{"formula": "monoclinic PtPdV6Si4", "sg": "Pm", "case": "under uniaxial strain of -3% in the [010] direction", "xc": "GGA-PBEsol", "average DOS within approximately ±0.4 eV of the Fermi level [states/eV per atom]": 0.789, "ΔE vs. the undeformed cell [meV per atom]": 5.104, "longitudinal stress in uniaxial tension (+) or compression (−) [GPa]": -3.529}
{"formula": "hexagonal NbSe2", "sg": "P63/mmc", "case": "uniaxial ε_[1-100] = +3%, ε_⊥ = 0", "xc": "vdW-DF-cx", "average DOS within approximately ±0.4 eV of the Fermi level [states/eV per atom]": 0.650}
{"formula": "hexagonal ordered Ta0.5Nb0.5Co2", "sg": "P63mc", "xc": "SOGGA", "average DOS within approximately ±0.4 eV of the Fermi level [states/eV per atom]": 1.523, "spin polarization near E_F [%]": -12.09, "largest local magnetic moment (spin contribution) [μB]": 0.949}
{"formula": "NiCo5Ge3", "sg": "P63/mcm", "case": "at 4 GPa", "xc": "r²SCAN", "average DOS within approximately ±0.4 eV of the Fermi level [states/eV per atom]": 0.750, "spin polarization near E_F [%]": -10.82, "largest local magnetic moment (spin contribution) [μB]": 1.351}
{"formula": "Hf5Ga3", "sg": "P63/mcm", "case": "+1.6% biaxial strain in the (0001) plane, other dimensions held", "xc": "GGA-PBEsol", "average DOS within approximately ±0.4 eV of the Fermi level [states/eV per atom]": 0.815, "ΔE vs. the undeformed cell [meV per atom]": 9.631, "⟨σ_∥⟩ (tension positive) [GPa]": 5.026}
{"formula": "monoclinic AuRuNiSi3", "sg": "Pm", "xc": "TM", "average DOS within approximately ±0.4 eV of the Fermi level [states/eV per atom]": 0.329}
{"formula": "NbW5Mo2", "sg": "P42/mmc", "xc": "MS-B86bl", "average DOS within approximately ±0.4 eV of the Fermi level [states/eV per atom]": 0.456}
{"formula": "5H-BaCrO3", "xc": "OFR2", "remark": "not the ground state", "average DOS within approximately ±0.4 eV of the Fermi level [states/eV per atom]": 0.465, "spin polarization near E_F [%]": 99.25, "largest local magnetic moment (spin contribution) [μB]": 2.153}
{"formula": "orthorhombic U3O8", "sg": "Cmmm", "xc": "MS1", "remark": "doubtful", "average DOS within approximately ±0.4 eV of the Fermi level [states/eV per atom]": 0.395, "spin polarization near E_F [%]": 95.32}
{"formula": "cubic Fe13Sn3", "sg": "Pm-3m", "xc": "GGA-PBEsol", "average DOS within approximately ±0.4 eV of the Fermi level [states/eV per atom]": 0.884, "spin polarization near E_F [%]": -25.92, "largest local magnetic moment (spin contribution) [μB]": 2.614}
{"formula": "tetragonal CoPt2Ni9", "sg": "P4/mmm", "case": "under uniaxial strain of -1.6% in the [100] direction", "xc": "GGA-PBEsol", "average DOS within approximately ±0.4 eV of the Fermi level [states/eV per atom]": 1.446, "spin polarization near E_F [%]": -56.12, "largest local magnetic moment (spin contribution) [μB]": 1.783, "ΔE vs. the undeformed cell [meV per atom]": 1.526, "longitudinal stress in uniaxial tension (+) or compression (−) [GPa]": -2.705}
{"formula": "hexagonal Cr4MoN3", "sg": "P63/mmc", "xc": "GGA-PBEsol", "average DOS within approximately ±0.4 eV of the Fermi level [states/eV per atom]": 0.831, "largest local magnetic moment (spin contribution) [μB]": 2.007}
{"formula": "tetragonal Pd3Ni3GeSi5", "sg": "P4mm", "case": "under uniaxial strain of -1.2% in the [110] direction", "xc": "MGGAC", "average DOS within approximately ±0.4 eV of the Fermi level [states/eV per atom]": 0.278}
{"formula": "trigonal NbMoS4", "sg": "P-3m1", "xc": "r²SCAN-L", "average DOS within approximately ±0.4 eV of the Fermi level [states/eV per atom]": 0.371}
{"formula": "orthorhombic HfTa2C", "sg": "Cmcm", "xc": "BEEF-vdW", "average DOS within approximately ±0.4 eV of the Fermi level [states/eV per atom]": 0.484}
{"formula": "triclinic C12H12Cl4AuN2", "sg": "P-1", "xc": "LDA", "remark": "doubtful: a missing or small moment may come from starting with too little spin, or none", "average DOS within approximately ±0.4 eV of the Fermi level [states/eV per atom]": 0.134}
{"formula": "Na3Ag3Zn2NiO6", "sg": "P31m", "xc": "MN15-L", "remark": "doubtful: the average over energy may be far from the value at the Fermi level itself, and can even change the other way", "average DOS within approximately ±0.4 eV of the Fermi level [states/eV per atom]": 0.184}
{"formula": "rhombohedral In2Ge3S3Te3", "sg": "R3m", "xc": "r²SCAN+rVV10", "average DOS within approximately ±0.4 eV of the Fermi level [states/eV per atom]": 0.204}
{"formula": "WTiO4", "sg": "I41md", "case": "+1.6% biaxial strain in the (001) plane", "xc": "WC", "remark": "doubtful: the average over energy may be far from the value at the Fermi level itself, and can even change the other way", "average DOS within approximately ±0.4 eV of the Fermi level [states/eV per atom]": 0.500}
{"formula": "FeGe2", "sg": "P4/mmm", "case": "spins alternating (100) planes", "xc": "HSE06", "average DOS within approximately ±0.4 eV of the Fermi level [states/eV per atom]": 0.271, "largest local magnetic moment (spin contribution) [μB]": 1.861, "experiment": "FeGe2 (I4/mcm): ordered moment 1 μB (for Fe, 4.2 K, approximate)"}
{"formula": "tetragonal CoCuO4", "sg": "I41md", "case": "using the IrCuO4 cell parameters", "xc": "LDA", "average DOS within approximately ±0.4 eV of the Fermi level [states/eV per atom]": 0.816, "spin polarization near E_F [%]": -25.93, "largest local magnetic moment (spin contribution) [μB]": 0.983}
{"formula": "FeRh2S4", "sg": "P-1", "xc": "LDA", "average DOS within approximately ±0.4 eV of the Fermi level [states/eV per atom]": 0.598, "largest local magnetic moment (spin contribution) [μB]": 0.877}
{"formula": "tetragonal Zr6TiV3Ag2", "sg": "I4mm", "xc": "GGA-PBEsol", "remark": "doubtful", "average DOS within approximately ±0.4 eV of the Fermi level [states/eV per atom]": 1.250, "spin polarization near E_F [%]": -2.29, "largest local magnetic moment (spin contribution) [μB]": 1.359}
{"formula": "NiTi", "sg": "P31m", "xc": "TASK", "remark": "doubtful: the average over energy may be far from the value at the Fermi level itself, and can even change the other way", "average DOS within approximately ±0.4 eV of the Fermi level [states/eV per atom]": 0.842}